Simulation summary

BaNbSbO6 (Cm) by DFT (PBEsol) → lowest optical phonon at the zone centre (negative if imaginary) 83.16 cm⁻¹, mean electronic relative permittivity 4.030, long-wavelength refractive index (mean over directions) 2.007
In2Ga3As4Sb (I-4m2) by PET-MAD-S 1.6 (machine-learned potential) → volume 26.1 Å³ per atom
Mg-Sc-Rh compound MgScRh4 (F-43m) by TM → energy of formation -0.42 eV per atom
Sc2ZrGaO (P4/mmm) by r2SCAN meta-GGA → volume 16.6 Å³ per atom
MgZnSe2 (magnesium zinc selenide) (Pmn2_1), lattice parameters set to MgCdSe2 values by r2SCAN meta-GGA (remark: without LO-TO splitting) → top optical phonon 260 cm⁻¹
Au-Rh compound Au3Rh (Pm-3m) by DFT (PBEsol) → lowest optical phonon at the zone centre (negative if imaginary) 100.0 cm⁻¹
Co-Pd compound CoPd7 (I4/mmm) by MACE-MPA-0 (machine-learned potential) → elastic constant C44 86.90 GPa, Poisson's ratio (Hill average) 0.334, longitudinal speed of sound in a polycrystal 4.546 km/s, transverse speed of sound in a polycrystal 2.270 km/s, elastic Debye temperature 307.4 K
SrPbWMoO8 (I-4) by DFT (PBEsol) → energy of formation -2.28 eV per atom
Ag3InGa2S6 (silver indium gallium sulfide) (C2/m) by r2SCAN meta-GGA → static permittivity 11.8
CdZnGe2P4 (I-4) by DFT (PBEsol) → computed band gap 1.01 eV
GaSbO4 (F-43m) by MACE-MPA-0 (machine-learned potential) → longitudinal speed of sound in a polycrystal 5.916 km/s, transverse speed of sound in a polycrystal 2.466 km/s, elastic Debye temperature 279.4 K
Ti-Au compound TiAu2 (I4/mmm), -2.4% equibiaxial strain in (100) by DFT (PBEsol) → density of states within about 0.2 eV of the Fermi level 0.559 states/eV per atom, mean Fermi velocity 2.090 10⁵ m/s, spin polarisation near the Fermi level 24.04 %, largest spin moment on one atom 0.209 μB, energy relative to the unstrained cell 6.443 meV/atom, mean in-plane stress, positive in tension -2.994 GPa
HfThBr8 (I-4m2), on the lattice of HfThCl8 by HSE06 hybrid DFT → lowest optical phonon at the zone centre (negative if imaginary) -48.99 cm⁻¹
MgCd3Te2SSe (Pm) by r2SCAN meta-GGA → mean electron mass 0.14 electron masses
BaCa2PBi (P4mm) by DD-r2SCANH → computed smallest direct gap 2.185 eV
Be2CuGaS4 (beryllium copper gallium sulfide) (I-42m) by PET-MAD-S 1.6 (machine-learned potential) → volume 16.4 Å³ per atom
RbNa2F3 (rubidium sodium fluoride) (Immm) by PET-MAD-S 1.6 (machine-learned potential) → volume 16.0 Å³ per atom
YSc3P4 (Pm-3m) by r2SCAN meta-GGA → energy of formation -1.70 eV per atom
Mg2NiAg (P4/mmm) by PBEsol+SOC → density of states within about 0.2 eV of the Fermi level 0.457 states/eV per atom
ScCo3B2 (scandium cobalt boride) (P6/mmm) by PBEsol+DMFT → largest lasting moment of a d shell in the paramagnet 0.123 μB, largest instantaneous moment of a d shell 1.409 μB, mass enhancement of the quasiparticles 1.298
Ta2Hf2MoP5 (tantalum hafnium molybdenum phosphide) (P-6m2) by DFT (PBEsol) → volume 16.0 Å³ per atom
AcLaTl2Se4 (actinium lanthanum thallium selenide) (P2/m) by HSE12s → elastic Debye temperature 175.5 K
Ca2Co4B4ON (Cmmm), ε_[100] = +1.2%, uniaxial by CHGNet 0.3.0 (machine-learned potential) (remark: without LO-TO splitting) → top optical phonon 1108 cm⁻¹
InGa2B2Bi5 (R3m) by PET-MAD-S 1.6 (machine-learned potential) → volume 28.5 Å³ per atom